{"compound": "gaseous InMe(NMe2)2", "system": "name: bis(dimethylamido)(methyl)indium", "method": "G0W0@ωB97X-D3(BJ)//ωB97X-D3(BJ)", "remark": "not checked against measurements", "E_B of occupied level 8 (numbered from the HOMO, degenerate levels grouped) [eV]": 13.9, "E_B of occupied level 9 (numbered from the HOMO, degenerate levels grouped) [eV]": 14.7, "E_B of occupied level 10 (numbered from the HOMO, degenerate levels grouped) [eV]": 15.0, "E_B of occupied level 11 (numbered from the HOMO, degenerate levels grouped) [eV]": 15.3, "E_B of occupied level 12 (numbered from the HOMO, degenerate levels grouped) [eV]": 16.0, "E_B of occupied level 13 (numbered from the HOMO, degenerate levels grouped) [eV]": 19.5}
{"compound": "a-InGaO (In:Ga = 1:2)", "system": "In atom (neighbours O at 2.03, 2.14, 2.16, 2.16, 2.20 and 2.34 Å; nearest metal Ga at 2.99 Å; 3.33 Å from the defect) at interstitial H (charge +1; as a hydroxyl; nearest metals Ga at 2.6 Å, Ga at 2.6 Å, Ga at 2.7 Å, Ga at 3.1 Å and In at 3.3 Å)", "method": "LAK ΔSCF on r2SCAN geometries", "remark": "not checked against measurements; a learned potential made the glass; includes a lasting rearrangement of the glass; without the cell's charged background, about 0.2 eV higher per unit of positive charge", "In 3d core-level shift (CLS) from the mean In binding energy in the pristine film [eV]": -0.22}
{"compound": "the reaction MoCl5* + SiCl3* → MoCl4* + SiCl4* on Mo/Si-terminated tetragonal MoSi2(110)", "method": "rev-vdW-DF2", "remark": "this method missed its lab check", "activation energy E_a (reference: reactants adsorbed separately) [eV]": 0.80}
{"compound": "HfO₂:(Y,V) in the polar Pca2₁ phase, on 9.38% and 9.38% of cation sites respectively", "system": "zero external stress, single Hf₂₆Y₃V₃O₆₄ SQS cell, concerted ferroelectric switching by O migration across the cation layers via Pbcm", "method": "HSE06 on r2SCAN+rVV10 geometries", "remark": "not checked against measurements", "switching barrier E_b [meV per formula unit]": 159.7}
{"compound": "HfZrO4", "space_group": "Pc", "system": "Al on Zr's site next to Ga on Hf's site, polar orthorhombic phase, Hf and Zr in alternate (001) planes, charge -2, atom: Al with 6 O at 1.87 to 2.09 Å, part of the defect", "method": "HSE06 ΔSCF on r2SCAN geometries", "remark": "such values missed their lab check, which had only other elements", "Al 2p core-level binding energy shift relative to substitutional Al on the Hf site in charge state -1 [eV]": -0.24}
{"compound": "the aqueous cleavage of the Si-O bond of Si(CH3)(OH)2-OH (a cluster model of a low-k organosilicate) by water", "system": "3 further explicit waters, in pure water, associative path", "method": "ωB97M-V/C-PCM//B3LYP-D4", "remark": "this method missed its lab check; the change with temperature is unreliable", "lg(k/s⁻¹) per bond from Eyring theory in pure H2O at 80 °C": -6.5, "lg(k/s⁻¹) per bond from Eyring theory in pure H2O at 160 °C": -4.7}
{"compound": "amorphous Ga-Zn oxide (Ga:Zn = 5:1)", "system": "O atom (bonded to 3 Ga at 1.84 to 1.86 Å) (the lower in coupling of 2 such), defect-free, quenched sample 6", "method": "r2SCAN with semicore states", "remark": "such values missed their lab check; a learned potential made the glass", "electric quadrupole coupling constant C_Q of the O-17 nucleus [MHz]": 6.08}
{"compound": "amorphous In-Ga-Zn oxide (In:Ga:Zn = 3:1:1)", "system": "In atom (bonded to 5 O at 2.10 to 2.26 Å), defect-free, quenched sample 8", "method": "LAK on r2SCAN geometries", "remark": "such values missed their lab check, which had only other elements; a learned potential made the glass", "nuclear quadrupole interaction constant C_Q(¹¹⁵In) [MHz]": -163}